CsB4H (I4/mmm, #139) was studied in r2SCAN+rVV10, where its enthalpy of formation equals -0.2 eV/atom.
Li2Cu2HgZnSnSiS8 (P2, #3) was studied in r2SCAN, where its atomic volume equals 20 Å³/atom.
Within PBEsol, B20 rhenium monosilicide is found to have a calculated electronic band gap of 0.0 eV. As measured, ReSi (P213) has a band gap of 0 eV (FeSi type, a metal, no gap).
Within r2SCAN, H in an interstitial position (H_i) in kagome Fe3Sn2 is found to have an interstitial hydrogen binding energy of -0.09 eV, a ΔV_rel(H_i) of 1.7 Å^3, a change in total cell magnetisation on addition of one hydrogen atom of -0.23 μ_B and a decrease in total magnetic moment on adding one H atom of 0.23 μ_B.
TiTaWC3 (Cmcm, #63) was studied in r2SCAN, where its atomic volume equals 10 Å³/atom.
Within r2SCAN, H in an interstitial position (H_i) in NiIr3Si4 (Pm, #6) is found to have a change in total cell magnetisation on addition of one hydrogen atom of 0.00 μ_B.
The (0001) face of Pb6Zr15N10 (P-3m1, #164) was studied in r2SCAN, where its work function φ equals 4.7 eV.
The (331) face of half-Heusler NbIrGe (F-43m, #216) was studied in r2SCAN (remark: may be polar), where its E_surf equals 2.4 J m⁻².